Simulation summary

Compound & Space group & System & Method & Remark & Substitution energy [eV] \\
\hline
ordered Ba$_{0.5}$Ca$_{0.5}$Al$_4$ & Cmmm, orthorhombic & K dopant on a Ba site, 1 in 4 & PBE & - & 1.30 \\
ordered In$_{0.75}$Ga$_{0.25}$S & P3m1, trigonal & Sn dopant on an In site (site 1 of 3), 1 in 12 & r2SCAN+rVV10 & doubtful: it includes the strain energy of another functional's geometry & 1.68 \\
ordered Mg$_{0.8}$Zn$_{0.2}$O & R$\bar{3}$m, rhombohedral & F dopant on an O site (site 3 of 3), 1 in 20 & PBE & - & 1.11 \\
InP & Imm2 & Se substituting for P, under -1.2% of biaxial strain in the (110) plane, 1 in 16 & PBE & doubtful & 0.28 \\